Crystal; Symmetry; Case; Theory; Remark; Result; experimental value
Sc2GaGe; Amm2; -; r2SCAN; -; calculated band-gap energy 0.0 eV; -
Pd5InSe2; I4/mmm; -; r2SCAN+rVV10; -; "ρ 9.23 g/cm³; decomposition energy ΔEd (compound minus competing phases) 22 meV/atom; E_coh per atom 4.21 eV per atom; density of states at the Fermi level 0.45 per eV per atom"; -
Hf5TiC5; C2/m; (101) surface; r2SCAN; -; surface formation energy 1.8 J/m²; -
Ag3TaTe2Se2; Cmm2; -; r2SCAN+rVV10; -; calculated band-gap energy 1.5 eV; -
Mg2AgAlPo4; I-42m; temperature: 300; Boltzmann equation in PET-MAD, on a structure that the potential relaxed and DFT didn't; -; "wave-like tunneling fraction of κL at 300 K from the Boltzmann transport equation with a machine learning potential 2.00 %; τ_4ph⁻¹/τ_tot⁻¹ for heat-carrying phonons at T = 300 K (machine-learned potential, Boltzmann equation) 21.0 %; phonon mean-free-path at a normalised accumulated thermal conductivity of 0.5 at 300 K (Peierls–Boltzmann equation, ML interatomic potential) 93.7 nm; 300 K lattice thermal conductivity (LTC) along a from the Peierls–Boltzmann equation using a machine-learned potential 2.70 W/m·K; lattice thermal conductivity along the b axis at 300 K from the Boltzmann transport equation with a machine-learning potential 2.70 W/m·K; MLIP-based BTE lattice thermal conductivity along c at 300 K 2.93 W/m·K"; -
Li6Au; Cmcm; -; PBEsol; -; ΔEf -0.2 eV per atom; -
CaZn2F6; P-31m; -; Boltzmann equation in r2SCAN; -; "off-diagonal share of the lattice thermal conductivity at 300 K from r2SCAN Boltzmann transport 9.61 %; κph anisotropy ratio (max/min, 300 K, r2SCAN-BTE) 1.36; κ_lat along the lowest-conductivity axis (T = 300 K, BTE, r²SCAN) 4.16 W/m·K; ⟨Γ/ω⟩ (phonon BTE, r2SCAN, 300 K) 3.11 %; r2SCAN direction-averaged lattice thermal conductivity κL at 300 K 5.16 W/m·K"; -
BaMg2P2; P-3m1; -; AMSET without the carriers' screening of phonons (r2SCAN's bands fitted to HSE06's, with spin-orbit coupling); -; "polar optical phonon (POP) fraction of intrinsic electron scattering at 900 K 95 %; best-to-worst-axis S²σ ratio at 900 K from AMSET, at the electron concentration that maximizes the best-axis S²σ 25.8; AMSET-calculated best-axis power factor (PF) at 900 K, maximized over electron concentration 28.9 μW/(cm K²); electrical conductivity at an electron concentration of 10¹⁹ cm⁻³ and 900 K (AMSET) 20 S/cm; electron mobility at n = 10¹⁹ cm⁻³ and 900 K (AMSET) 13 cm² V⁻¹ s⁻¹"; -
CaSc2Te4; P2/m; -; strained cells' levels (r2SCAN, without spin-orbit coupling); -; valence-band deformation potential 2.5 eV; -
PtBiSb; P213; (100) surface; r2SCAN; -; surface formation energy 0.7 J/m²; -
CdSnGeAsP; P1; (03-1) surface; r2SCAN; -; surface formation energy 0.7 J/m²; -
Cu2SnSeS2; Cmc21; -; r2SCANh; -; calculated band-gap energy 0.6 eV; -
Ba3Ru2TaO9; P63/mmc; -; r2SCAN; -; "modulus of rigidity 64 GPa; Young's modulus 169 GPa"; -
LaFe2Ge2; I4/mmm; -; r2SCAN; -; compression modulus 98 GPa; -
Cs2GeSe3; C2/m; -; HSE06; -; calculated lowest direct bandgap 2.79 eV; -
CdGeN2; Pna21; -; AMSET without the carriers' screening of phonons (r2SCAN's bands fitted to HSE06's, with spin-orbit coupling); -; "Seebeck coefficient calculated with AMSET at 600 K and an electron concentration of 10¹⁹ cm⁻³ -166 μV/K; electron mobility μe at 600 K along the second-highest-mobility axis (AMSET) 136 cm² V⁻¹ s⁻¹; electron POP scattering rate at 600 K (undoped crystal) 60.1 per ps; polar optical phonon (POP) fraction of intrinsic electron scattering at 600 K 93 %; best-to-worst-axis S²σ ratio at 600 K from AMSET, at the electron concentration that maximizes the best-axis S²σ 1.1; AMSET-calculated best-axis power factor (PF) at 600 K, maximized over electron concentration 3.9 μW/(cm K²)"; -
Rb2AgTaTe4; Fddd; -; r2SCAN+rVV10; -; ΔEf -0.7 eV per atom; -
HoSnBi; Cmcm; -; r2SCAN+rVV10, from the optical spectrum; -; Drude plasma frequency 5.56 eV; -
cubic Rb2S; -; -; r2SCAN; -; ΔEf -1.2 eV per atom; formation enthalpy = -83.2 kcal/mol (298 K)
Cd2Zn2TeSe3; C2; -; HSE06; -; "calculated lowest direct bandgap 1.78 eV; calculated band gap including spin-orbit coupling 1.61 eV"; -
Cd(C5H3O2N2)(N3); P21/c; -; DD-r2SCANH with spin-orbit coupling; -; offset of the lowest direct gap above the band gap computed with DD-r²SCANH 0.03 eV; -
NaLiTe; Pnma; wavelength: 315, thickness: 2000, diameter: 80, bias: 5, gap: HSE06, bands: semilocal, hole mobility: 1; AMSET (on r2SCAN's bands); with an input set by hand; photodiode electron mobility μn 27.0 cm² V⁻¹ s⁻¹; -
AgZn2InTe4; I-4; -; r2SCAN; -; average volume per atom 31 Å³ per atom; -
Sc2HfN3; P-3m1; -; r2SCAN; -; "ρ 7.51 g/cm³; decomposition energy ΔEd (compound minus competing phases) 13 meV/atom; E_coh per atom 6.95 eV per atom; density of states at the Fermi level 0.17 per eV per atom"; -